Computed values

Q: What does Boltzmann equation in r2SCAN give for Y₂CuTe [Cmcm, #63] (remark: without scattering by electrons; metallic, and in good metals electrons carry most of the heat; the lattice part leaves out scattering by electrons, so may be too high)?
A: The anisotropy factor κ_lat(max)/κ_lat(min) at room temperature from the BTE with the r2SCAN meta-GGA is 2.75, the κ_lat along the lowest-conductivity axis (T = 300 K, BTE, r²SCAN) is 1.46 W/m-K and the Tr(κ_L)/3 (r2SCAN, T = 300 K) is 2.89 W/m-K.